Calculated properties

orthorhombic cesium silver oxide CsAgO2 (Cmcm) by r2SCAN+rVV10 -> ρ_calc 4.88 g/cm^3, E_compound − E_competing phases -12 meV/atom, E_coh per atom 3.20 eV/atom
trigonal lithium cobalt selenide LiCoSe2 (P-3m1) by HSE06 -> calculated band gap 1.1 eV
tetragonal YGeS (P4/nmm) by r2SCAN+rVV10 -> solar absorptance αs (flat surface) 46 %, −Re(ε)/Im(ε) at a wavelength of 633 nm 0.60, R at 633 nm 58 %
tetragonal NaReO2F4 (P-421m) by r2SCAN+rVV10 -> ρ_calc 4.78 g/cm^3, E_compound − E_competing phases -63 meV/atom, E_coh per atom 4.73 eV/atom
triclinic rubidium gold chloride Rb2Au2Cl5 (P-1) by rev-vdW-DF2 -> cell volume per atom 34 Å^3/atom
hexagonal LiLaAsH (P-6m2) by r²SCAN -> magnetization M 0.0 μ_B/atom
orthorhombic K2BrClF2 (Cmcm) by r2SCAN+rVV10 -> ρ_calc 2.13 g/cm^3, E_coh per atom 3.03 eV/atom
tetragonal sodium palladium hydride NaPdH2 (P4/mmm) by PBEsol -> logarithmic average phonon frequency ω_log 53.7 meV, λ × mean-squared phonon energy 2617 meV²